DFT results

crystal	symmetry	case	theory	remark	result
cubic Y2O3	Ia-3	Ni interstitial migration, path: the lowest for long-range travel, charge +2	DFT-r2SCAN	the supercell may bias an open shell's anisotropy; not checked against measurements	lowest slope of migration energy vs. tensile biaxial strain in the (001) plane among hop orientations -53 meV/%; highest slope of migration energy vs. tensile biaxial strain in the (001) plane among hop orientations -12 meV/%; smallest signed change in migration barrier per unit tensile strain over all orientations, uniaxial stress along [110] -63 meV/%; (∂E_m/∂ε)_max over orientations, uniaxial stress along [110], tension positive 47 meV/%
HfSiO4	I4_1/amd	Fe interstitial migration, path: the lowest for long-range travel along one line, charge +3	DFT-PBEsol	the supercell may bias an open shell's anisotropy; not checked against measurements	dE_m/dε for in-plane biaxial strain, (001) plane (ε > 0 in tension) -42 meV/%; strain derivative of the migration barrier for uniaxial stress along [100] (tensile strain positive) -20 meV/%
rutile SnO2	P42/mnm	Ru migration by the interstitial mechanism, path: the lowest for long-range travel, charge +2	DFT-PBEsol	a change of spin could lower the barrier; a rival form or path lies close; the supercell may bias an open shell's anisotropy; not checked against measurements	dE_m/dε for in-plane biaxial strain, (001) plane (ε > 0 in tension) 157 meV/%; strain derivative of the migration barrier for uniaxial stress along [100] (tensile strain positive) 30 meV/%